{"compound": "Hf₃SnO₈", "space_group": "P1", "system": "(1̄11) slab", "method": "DFT-r2SCAN", "surface energy [J/m²]": 1.35}
{"compound": "Ca2Hg", "space_group": "Pnma", "system": "(201) surface", "method": "DFT-r2SCAN", "surface energy [J/m²]": 0.62}
{"compound": "Cu₃GeTe₄", "space_group": "I4̄2m", "system": "(213) slab", "method": "r²SCAN+rVV10", "surface energy [J/m²]": 0.61}
{"compound": "Ti4N", "space_group": "Cmmm", "system": "(201) surface", "method": "DFT-r2SCAN", "surface energy [J/m²]": 2.09}
{"compound": "HfCuGe₂", "space_group": "P4/nmm", "system": "(111) slab", "method": "DFT-r2SCAN", "surface energy [J/m²]": 1.57}
{"compound": "NaBaHg₆", "space_group": "P6̄m2", "system": "(0001) slab", "method": "DFT-r2SCAN", "surface energy [J/m²]": 0.41}
{"compound": "Hf₂TiN₂", "space_group": "C2/m", "system": "(201̄) slab", "method": "DFT-r2SCAN", "surface energy [J/m²]": 1.78}
{"compound": "BaSrPb₆", "space_group": "P3m1", "system": "(011̄1) slab", "method": "DFT-r2SCAN", "surface energy [J/m²]": 0.42}